Relaxed structures from a DFT study of Mg substituting for Al at the Σ11 (113)[1-10] symmetric tilt grain boundary in L12 Al3Sc

They can include metastable forms and reference structures, such as a clean host or a free molecule. Learned potentials proposed many of the starting structures, and made any amorphous part.

A slab (131 Al, 1 Mg and 44 Sc atoms), relaxed in r2SCAN with the first 24 atoms held:
176
Lattice="11.5587 0 0 -2.8897 9.5839 0 0 0 39.16" pbc="T T F"
Sc -1.445 7.403 18.724
Sc 4.334 7.403 18.724
Al -0.007 2.579 18.839
Al 2.896 2.579 18.839
Al 5.773 2.579 18.839
Al 8.675 2.579 18.839
Al 1.444 7.412 18.81
Al 7.224 7.412 18.81
Al 4.334 4.71 20.189
Al 10.114 4.71 20.189
Sc 1.444 4.84 20.193
Sc 7.224 4.84 20.193
Al 0.034 9.574 20.193
Al 2.855 9.574 20.193
Al 5.814 9.574 20.193
Al 8.635 9.574 20.193
Al -0.008 2.581 21.546
Al 2.897 2.581 21.546
Al 5.772 2.581 21.546
Al 8.677 2.581 21.546
Al 1.444 7.412 21.581
Al 7.224 7.412 21.581
Sc -1.445 7.401 21.663
Sc 4.334 7.401 21.663
Sc 1.39 4.772 6.537
Sc 7.276 4.768 6.538
Al 2.953 0.003 6.584
Al 11.501 0.007 6.585
Al -1.447 5.016 6.555
Al 2.792 9.555 6.584
Al 5.873 9.557 6.585
Al 7.213 2.13 7.545
Al 1.457 2.151 7.573
Al 2.873 6.981 7.64
Al 5.798 6.988 7.641
Sc 4.335 2.211 7.721
Sc 10.115 2.266 7.656
Al 0.013 7.012 7.658
Al 8.654 7.016 7.655
Al 2.889 4.369 8.911
Al 5.784 4.365 8.912
Al -0.01 4.375 8.954
Al 8.676 4.372 8.956
Al 1.448 9.13 8.982
Sc 4.332 9.125 8.97
Sc -1.442 9.15 8.993
Al 7.222 9.154 8.982
Al 8.656 1.758 10.15
Al -1.445 6.529 10.136
Al 4.335 6.532 10.148
Al 0.009 1.768 10.156
Al 2.876 1.762 10.167
Al 5.797 1.752 10.163
Sc 1.451 6.518 10.228
Sc 7.219 6.52 10.227
Al 1.448 3.925 11.425
Sc 4.338 3.934 11.403
Al 7.221 3.924 11.421
Sc 10.111 3.926 11.425
Al -0.002 8.706 11.429
Al 2.901 8.708 11.43
Al 5.772 8.711 11.428
Al 8.67 8.709 11.426
Sc 1.442 1.313 12.645
Al 4.336 1.319 12.645
Al 10.113 1.315 12.647
Sc 7.227 1.319 12.651
Al -0.003 6.095 12.67
Al 2.896 6.097 12.67
Al 5.775 6.098 12.67
Al 8.672 6.097 12.67
Al -0.002 3.49 13.895
Al 2.895 3.492 13.888
Al 5.775 3.494 13.89
Al 8.672 3.491 13.896
Al -1.445 8.282 13.895
Sc 1.445 8.286 13.886
Al 4.335 8.283 13.893
Sc 7.224 8.287 13.886
Al 0.002 0.882 15.121
Al 2.887 0.882 15.119
Al 5.781 0.883 15.12
Al 8.667 0.883 15.122
Al 1.446 5.67 15.145
Al 7.224 5.671 15.144
Sc -1.444 5.662 15.163
Sc 4.335 5.664 15.162
Al 0.001 7.85 16.343
Al 8.666 7.849 16.344
Al 2.887 7.851 16.342
Al 5.782 7.85 16.344
Sc 1.446 3.051 16.358
Al 4.335 3.053 16.383
Sc 7.223 3.052 16.359
Al 10.114 3.052 16.387
Sc 4.334 0.419 17.574
Sc 10.114 0.418 17.576
Al 1.445 0.469 17.632
Al 7.224 0.47 17.635
Al 0.009 5.196 17.64
Al 2.881 5.196 17.641
Al 5.788 5.196 17.641
Al 8.659 5.197 17.641
Al 0.009 5.197 22.746
Al 2.881 5.197 22.746
Al 5.788 5.197 22.747
Al 8.659 5.198 22.747
Sc 4.335 0.419 22.808
Sc 10.113 0.42 22.808
Al 1.444 0.469 22.754
Al 7.224 0.469 22.753
Sc 1.444 3.05 24.019
Al 4.335 3.053 24.004
Sc 7.225 3.051 24.019
Al 10.114 3.054 24.001
Al 0.002 7.852 24.05
Al 2.888 7.853 24.048
Al 5.781 7.853 24.049
Al 8.665 7.851 24.05
Sc -1.445 5.665 25.229
Al 1.446 5.672 25.232
Sc 4.334 5.668 25.231
Al 7.223 5.672 25.234
Al 0.001 0.88 25.265
Al 2.888 0.879 25.264
Al 5.783 0.879 25.263
Al 8.666 0.88 25.266
Al 0.001 3.492 26.489
Al 2.888 3.488 26.484
Al 5.782 3.489 26.484
Al 8.667 3.493 26.491
Al -1.445 8.277 26.517
Sc 1.447 8.287 26.511
Al 4.335 8.28 26.519
Sc 7.222 8.29 26.515
Sc 1.445 1.316 27.737
Al 4.335 1.315 27.723
Sc 7.224 1.315 27.741
Al 10.113 1.318 27.728
Al 0.001 6.089 27.712
Al 2.89 6.089 27.717
Al 5.78 6.091 27.718
Al 8.668 6.09 27.713
Sc 4.334 3.912 28.93
Sc 10.114 3.913 28.948
Al 1.442 3.906 28.997
Al 7.227 3.909 29
Al 0.007 8.727 28.996
Al 2.883 8.727 29.006
Al 5.786 8.731 29.007
Al 8.661 8.732 29.001
Sc 1.438 6.506 30.142
Sc 7.231 6.516 30.145
Al 0.002 1.76 30.223
Al 2.888 1.755 30.218
Al 5.779 1.756 30.218
Al 8.668 1.759 30.225
Al -1.446 6.539 30.177
Al 4.335 6.529 30.247
Al -0.008 4.385 31.536
Al 2.879 4.368 31.48
Al 5.791 4.371 31.477
Al 8.676 4.389 31.534
Sc -1.446 9.211 31.491
Sc 4.336 9.222 31.496
Al 1.44 9.072 31.558
Al 7.228 9.094 31.57
Sc 4.335 2.085 32.646
Al 1.448 2.373 32.641
Al 7.22 2.382 32.646
Al -0.056 6.95 32.591
Al 2.883 6.986 32.646
Al 8.722 6.951 32.594
Sc 10.114 2.127 32.665
Al 5.791 6.99 32.651
Mg 4.342 4.885 33.954

A slab (132 Al and 44 Sc atoms), relaxed in r2SCAN with the first 24 atoms held:
176
Lattice="11.5587 0 0 -2.8897 9.5839 0 0 0 39.16" pbc="T T F"
Sc -1.445 7.403 18.724
Sc 4.334 7.403 18.724
Al -0.007 2.579 18.839
Al 2.896 2.579 18.839
Al 5.773 2.579 18.839
Al 8.675 2.579 18.839
Al 1.444 7.412 18.81
Al 7.224 7.412 18.81
Al 4.334 4.71 20.189
Al 10.114 4.71 20.189
Sc 1.444 4.84 20.193
Sc 7.224 4.84 20.193
Al 0.034 9.574 20.193
Al 2.855 9.574 20.193
Al 5.814 9.574 20.193
Al 8.635 9.574 20.193
Al -0.008 2.581 21.546
Al 2.897 2.581 21.546
Al 5.772 2.581 21.546
Al 8.677 2.581 21.546
Al 1.444 7.412 21.581
Al 7.224 7.412 21.581
Sc -1.445 7.401 21.663
Sc 4.334 7.401 21.663
Sc 1.391 4.772 6.535
Sc 7.277 4.768 6.537
Al 2.954 0.002 6.584
Al 11.501 0.006 6.585
Al -1.446 5.016 6.553
Al 2.793 9.555 6.584
Al 5.873 9.557 6.584
Al 7.213 2.13 7.545
Al 1.458 2.15 7.572
Al 2.874 6.981 7.64
Al 5.799 6.987 7.641
Sc 4.336 2.211 7.72
Sc 10.115 2.266 7.655
Al 0.013 7.012 7.657
Al 8.655 7.015 7.654
Al 2.89 4.368 8.91
Al 5.785 4.364 8.912
Al -0.009 4.375 8.953
Al 8.676 4.372 8.955
Sc -1.442 9.149 8.992
Al 1.449 9.129 8.981
Sc 4.333 9.125 8.969
Al 7.222 9.153 8.981
Al 8.657 1.758 10.149
Al -1.445 6.528 10.135
Al 4.336 6.532 10.148
Al 0.009 1.767 10.155
Al 2.877 1.762 10.166
Al 5.797 1.752 10.163
Sc 1.451 6.518 10.227
Sc 7.219 6.52 10.226
Al 1.448 3.925 11.424
Sc 4.338 3.934 11.402
Al 7.222 3.923 11.42
Sc 10.112 3.926 11.425
Al -0.001 8.705 11.429
Al 2.901 8.708 11.43
Al 5.772 8.711 11.427
Al 8.67 8.709 11.425
Sc 1.443 1.313 12.645
Al 4.336 1.319 12.645
Al 10.113 1.315 12.646
Sc 7.227 1.319 12.651
Al -0.003 6.094 12.67
Al 2.896 6.096 12.669
Al 5.776 6.098 12.67
Al 8.672 6.096 12.669
Al -0.002 3.49 13.894
Al 2.895 3.491 13.888
Al 5.775 3.493 13.89
Al 8.672 3.491 13.896
Al -1.445 8.282 13.894
Sc 1.446 8.285 13.886
Al 4.335 8.283 13.892
Sc 7.224 8.286 13.885
Al 0.002 0.882 15.12
Al 2.887 0.882 15.119
Al 5.781 0.883 15.12
Al 8.668 0.883 15.121
Al 1.446 5.67 15.144
Al 7.224 5.67 15.144
Sc -1.444 5.662 15.162
Sc 4.335 5.664 15.162
Al 0.001 7.85 16.343
Al 5.782 7.85 16.344
Al 8.666 7.849 16.344
Al 2.887 7.85 16.342
Sc 1.446 3.051 16.357
Al 4.335 3.053 16.383
Sc 7.223 3.052 16.358
Al 10.114 3.051 16.386
Sc 4.334 0.42 17.574
Sc 10.114 0.418 17.576
Al 1.445 0.469 17.632
Al 7.224 0.47 17.635
Al 0.01 5.196 17.64
Al 2.881 5.196 17.641
Al 5.788 5.197 17.64
Al 8.659 5.197 17.64
Al 0.009 5.197 22.747
Al 2.88 5.197 22.745
Al 5.789 5.197 22.746
Al 8.659 5.198 22.747
Sc 4.335 0.419 22.807
Sc 10.114 0.421 22.808
Al 1.445 0.47 22.753
Al 7.224 0.469 22.754
Sc 1.444 3.05 24.019
Al 4.335 3.052 24.003
Sc 7.226 3.051 24.019
Al 10.115 3.053 24.005
Al 2.888 7.855 24.05
Al 5.78 7.856 24.05
Al 0.002 7.852 24.052
Al 8.666 7.852 24.052
Sc -1.445 5.667 25.231
Al 1.445 5.673 25.234
Sc 4.335 5.668 25.227
Al 7.223 5.673 25.233
Al 0.002 0.881 25.267
Al 2.886 0.879 25.265
Al 5.785 0.878 25.264
Al 8.665 0.881 25.267
Al 0.003 3.493 26.491
Al 2.888 3.488 26.48
Al 5.782 3.488 26.48
Al 8.666 3.493 26.492
Al -1.444 8.277 26.525
Sc 1.446 8.29 26.516
Al 4.335 8.281 26.521
Sc 7.223 8.29 26.515
Sc 1.448 1.319 27.743
Al 4.335 1.313 27.728
Sc 7.221 1.317 27.747
Al 10.113 1.316 27.727
Al 0.003 6.09 27.718
Al 2.889 6.091 27.716
Al 5.78 6.092 27.714
Al 8.667 6.09 27.716
Sc 4.335 3.908 28.908
Sc 10.114 3.911 28.95
Al 1.443 3.905 29.01
Al 7.226 3.904 29.01
Al 0.012 8.73 29.008
Al 2.879 8.728 29.015
Al 5.787 8.726 29.008
Al 8.659 8.73 29.004
Al 8.67 1.746 30.226
Al -0.001 1.75 30.225
Al 2.899 1.756 30.241
Al 5.77 1.753 30.241
Al -1.446 6.54 30.164
Sc 1.444 6.507 30.161
Al 4.336 6.525 30.201
Sc 7.225 6.509 30.156
Al -0.009 4.382 31.541
Al 2.909 4.369 31.483
Al 5.761 4.369 31.481
Al 8.676 4.38 31.537
Sc -1.45 9.205 31.494
Sc 4.34 9.195 31.495
Al 1.45 9.065 31.623
Al 7.219 9.064 31.606
Al 1.434 2.355 32.616
Al 7.236 2.355 32.618
Al -0.079 6.942 32.572
Al 2.983 6.89 32.635
Al 5.699 6.888 32.64
Al 8.738 6.936 32.575
Sc 4.335 2.125 32.733
Sc 10.114 2.113 32.667
Al 4.336 4.728 33.809
